Simulation summary

At the r2SCAN meta-GGA level, Sr2AgPtO6 (P2_1/c) shows a mean on site force constant (Ag) of 161 N/m, a mean on site force constant (Sr) of 108 N/m, a mean on site force constant (Pt) of 574 N/m and a mean on site force constant (O) of 138 N/m. At the r2SCAN+rVV10 level, BaMnSiSe4 (P2_1/m) shows a mean on site force constant (Ba) of 50 N/m, a mean on site force constant (Mn) of 70 N/m, a mean on site force constant (Si) of 245 N/m and a mean on site force constant (Se) of 112 N/m. According to r2SCAN+rVV10, PbSb2Te4 (R-3m) has a mean on site force constant (Pb) of 47 N/m, a mean on site force constant (Sb) of 64 N/m and a mean on site force constant (Te) of 64 N/m. According to r2SCAN meta-GGA, Mg4GeSi (P4/mmm) has a mean on site force constant (Mg) of 74 N/m, a mean on site force constant (Ge) of 112 N/m and a mean on site force constant (Si) of 114 N/m. At the r2SCAN meta-GGA level, CaMg2Au (Cmcm) shows a mean on site force constant (Ca) of 54 N/m, a mean on site force constant (Mg) of 58 N/m and a mean on site force constant (Au) of 68 N/m. At the r2SCAN meta-GGA level, BaAl2SiS6 (P1) shows a mean on site force constant (Ba) of 30 N/m, a mean on site force constant (Al) of 216 N/m, a mean on site force constant (Si) of 318 N/m and a mean on site force constant (S) of 158 N/m. According to r2SCAN meta-GGA, HoCuS2 (Pnma) has a mean on site force constant (Ho) of 134 N/m, a mean on site force constant (Cu) of 49 N/m and a mean on site force constant (S) of 126 N/m. According to r2SCAN meta-GGA, Ba3Al4O9 (P-1) has a mean on site force constant (Ba) of 106 N/m, a mean on site force constant (Al) of 454 N/m and a mean on site force constant (O) of 239 N/m. According to r2SCAN meta-GGA, SrGe(PO4)2 (C2/c) has a mean on site force constant (Sr) of 93 N/m, a mean on site force constant (Ge) of 459 N/m, a mean on site force constant (P) of 1032 N/m and a mean on site force constant (O) of 368 N/m. At the r2SCAN meta-GGA level, RbCuO2 (Cmcm) shows a mean on site force constant (Rb) of 41 N/m, a mean on site force constant (Cu) of 454 N/m and a mean on site force constant (O) of 214 N/m. According to r2SCAN meta-GGA, NaHSO4·H2O (Cc) has a mean on site force constant (Na) of 52 N/m, a mean on site force constant (H) of 258 N/m, a mean on site force constant (S) of 1274 N/m and a mean on site force constant (O) of 437 N/m. At the r2SCAN+U+rVV10 level, Sr2CrO3Br (P4/nmm) shows a mean on site force constant (Sr) of 125 N/m, a mean on site force constant (Cr) of 346 N/m, a mean on site force constant (O) of 170 N/m and a mean on site force constant (Br) of 64 N/m. According to r2SCAN meta-GGA, NiScON (P4/mmm) has a mean on site force constant (Ni) of 134 N/m, a mean on site force constant (Sc) of 246 N/m, a mean on site force constant (O) of 152 N/m and a mean on site force constant (N) of 217 N/m. At the r2SCAN meta-GGA level, BaMg2Hf2O7 (I4/mmm) shows a mean on site force constant (Ba) of 95 N/m, a mean on site force constant (Mg) of 159 N/m, a mean on site force constant (Hf) of 385 N/m and a mean on site force constant (O) of 188 N/m. At the r2SCAN+rVV10 level, cadmium tin diphosphide chalcopyrite shows a mean on site force constant (Cd) of 95 N/m, a mean on site force constant (Sn) of 186 N/m and a mean on site force constant (P) of 161 N/m. According to r2SCAN+rVV10, Ag2SnSeS2 (Cmc21) has a mean on site force constant (Ag) of 48 N/m, a mean on site force constant (Sn) of 200 N/m, a mean on site force constant (Se) of 107 N/m and a mean on site force constant (S) of 129 N/m. At the r2SCAN+rVV10 level, C8H10N4O2 (P2_1/c) shows a mean on site force constant (C) of 807 N/m, a mean on site force constant (H) of 251 N/m, a mean on site force constant (O) of 447 N/m and a mean on site force constant (N) of 704 N/m. At the r2SCAN meta-GGA level, MgGaAlO4 (P4_122) shows a mean on site force constant (Mg) of 218 N/m, a mean on site force constant (Ga) of 304 N/m, a mean on site force constant (Al) of 374 N/m and a mean on site force constant (O) of 254 N/m. According to r2SCAN meta-GGA, Cs2TiF6 (P-3m1) has a mean on site force constant (Cs) of 36 N/m, a mean on site force constant (Ti) of 492 N/m and a mean on site force constant (F) of 114 N/m. At the r2SCAN+rVV10 level, lithium formate monohydrate (CH3LiO3) shows a mean on site force constant (Li) of 88 N/m, a mean on site force constant (H) of 237 N/m, a mean on site force constant (C) of 933 N/m and a mean on site force constant (O) of 465 N/m. According to r2SCAN+U, MnInGaO4 (Imma) has a mean on site force constant (Mn) of 149 N/m, a mean on site force constant (In) of 285 N/m, a mean on site force constant (Ga) of 292 N/m and a mean on site force constant (O) of 191 N/m. At the r2SCAN+U level, Y2NiCoO6 (P2_1/c) shows a mean on site force constant (Y) of 211 N/m, a mean on site force constant (Ni) of 239 N/m, a mean on site force constant (Co) of 476 N/m and a mean on site force constant (O) of 187 N/m. At the r2SCAN meta-GGA level, BaSnO2 (P2_1/c) shows a mean on site force constant (Ba) of 77 N/m, a mean on site force constant (Sn) of 243 N/m and a mean on site force constant (O) of 123 N/m. At the r2SCAN meta-GGA level, Ca2HoTaO6 (P2_1/c) shows a mean on site force constant (Ca) of 120 N/m, a mean on site force constant (Ho) of 267 N/m, a mean on site force constant (Ta) of 479 N/m and a mean on site force constant (O) of 188 N/m.